Simulation summary

CoNiPtSi6 [Imm2]
functional: PET-OMat-S (machine-learned potential)
volume: 14 Å³/atom

Sb4SeSTe4 [Pm, no. 6]
functional: PBE+D3(BJ)
volume: 30 Å³/atom

Ba4Sc2TaNbO12 [I4/mmm, no. 139]
functional: MACE-MPA-0 (machine-learned potential)
volume: 15 Å³/atom

intermetallic Mg2AuCd [Fm-3m, no. 225]
functional: DFT-PBEsol
volume: 18 Å³/atom